Formula & Space group & Case & Method & Result \\
\hline
Au3CsS2 & P-3m1 & - & r2SCAN+rVV10 & enthalpy of formation -0.5 eV atom⁻¹ \\
CaTi2Al14Si6 & Fd-3m & wavelength: 555, thickness: 10 & PBEsol, for the best-conducting or the mean polarisation & lowest plasmon energy (best-conducting or mean polarization) 16.33 eV \\
KPb(CO3)F & P-6m2 & - & DD-r2SCANH with spin-orbit coupling & calculated energy band gap 5.5 eV \\
defect chalcopyrite Al2HgSe4 & - & - & r2SCAN+rVV10 with independent particles and HSE06's gap, where absorption reaches 1 per μm & absorption onset (α = 1 μm⁻¹) 2.49 eV \\